Calculated properties

formula, symmetry, system, method, remark, change in total cell magnetization due to one vacancy [μ_B]
AlSr3LiAs2Se2, "P2/m, No. 10", neutral selenium vacancy, r2SCAN+rVV10, -, 0.00
Li2Mg2HfO5, C2/m, neutral O vacancy, r²SCAN, -, 0.00
TiSc3N4, "Cmmm, No. 65", neutral nitrogen vacancy, r²SCAN, -, 0.00
Pb3HgRu4O14, C2, neutral O vacancy, r²SCAN, -, 0.11
Ca15Ge8SiO32, P1, neutral Ge vacancy, r²SCAN, -, 0.00
Cd2Sr3As2Se2, "R-3m, No. 166", neutral selenium vacancy, r2SCAN+rVV10, -, 0.00
Mg3AsN, Imma, neutral N vacancy, r²SCAN, -, 0.00
K8Sr8Sn8HCl39, P1, neutral Sn vacancy, r2SCAN+rVV10, -, 0.00
LiBN, "Immm, No. 71", neutral boron vacancy, r2SCAN+rVV10, -, 0.00
Pb12Au7Ba2, "P-3, No. 147", neutral lead vacancy, r²SCAN, -, 0.00
TiLi2N2, "P-3m1, No. 164", neutral nitrogen vacancy, r2SCAN+D4, -, 0.00
Au2CaKAs2, "P-3m1, No. 164", neutral calcium vacancy, r²SCAN, -, 0.00
HfCoSm2O6, "P21/c, No. 14", neutral oxygen vacancy, r2SCAN+U+rVV10, 4f moments left out, 0.00
ordered GeTe0.25Se0.75, "R3m, No. 160", neutral germanium vacancy, r2SCAN+rVV10, -, 0.00
CeSc2In9B12O36, "P-3, No. 147", neutral oxygen vacancy, r²SCAN, -, 0.00
Zn3Cd2I8, "P21/m, No. 11", neutral cadmium vacancy, r2SCAN+rVV10, -, 0.00
Sr2DySbO6, P21/c, neutral O vacancy, r²SCAN, 4f moments left out, 0.00
W3Sc2Li2TeO16, "P2, No. 3", neutral oxygen vacancy, r²SCAN, -, 0.00
Bi4LaCs5Te10, "C2/m, No. 12", neutral tellurium vacancy, r2SCAN+rVV10, -, 0.00
TlRbAt4, "I4mm, No. 107", neutral thallium vacancy, r2SCAN+rVV10, -, 0.00
Ru8ThNd7O24, "Pmm2, No. 25", neutral oxygen vacancy, r²SCAN, 4f moments left out, -0.04
SnPdLu, "F-43m, No. 216", neutral tin vacancy, r²SCAN, -, 0.00
Zr3MgCeN6, "P21/m, No. 11", neutral nitrogen vacancy, r²SCAN, unsure, 0.00
Nd2Ge2O7, "Fd-3m, No. 227", neutral oxygen vacancy, r²SCAN, 4f moments left out, 0.00